Calculated properties

Formula  Symmetry  System  Method  Result
cubic zirconium pyrovanadate  Pa3̄  -  r²SCAN+U  volume 17.7 Å³ per atom
barium disulfide  C2/c  -  r²SCAN+rVV10  bulk modulus 40 GPa
ThRu₂Ge₂  I4/mmm  -  rev-vdW-DF2  density 10.57 g/cm³; energy above competing phases -38 meV/atom; states at Fermi level 0.51 per eV per atom
LiCaUF₈  I4̄  -  harmonic phonons (r²SCAN+U, with PBEsol+U's Born charges)  root-mean-square displacement of F along one axis at 298 K by r2SCAN+U 0.147 Å; mean frequency of F's phonons by r2SCAN+U 279.7 cm⁻¹
Cs₂Rb₄O  I4/mmm  -  DFT (r2SCAN)  width of the clear window above the lowest plasmon 11.28 eV; width of the hyperbolic range of photon energy 0.00 eV; chroma C* 38; lightness L* 63; redness a* 5; yellowness b* 37
Bi₂Sn₂Te₅  P3̄m1  -  hybrid DFT (HSE06)  volume 34.7 Å³ per atom
Tl2CdGeTe4  I-42m  gap: HSE06, wavelength: 589, thickness: 500  r²SCAN with independent particles and HSE06's gap  spread of the onset of absorption between polarisations 0.29 eV; absorption coefficient at 589 nm 15.38 per μm; limiting solar efficiency of a film 500 nm thick 20.3 %; electronic permittivity by independent particles 10.75
SrRhGe₂ (150)  Cmcm  -  DFT (r2SCAN)  work function 3.48 eV